Simulation summary

DFT (PBEsol) run on B2 PdCu (Pm-3m), Ag substituting for Pd, 1 in 16 finished: density of states within about 0.4 eV of the Fermi level = 0.857 states/eV per atom
DFT (PBEsol) run on FeCo2NiB4 (Pm), Al substituting for B (site 3 of 4), 1 in 16 finished: density of states within about 0.4 eV of the Fermi level = 0.374 states/eV per atom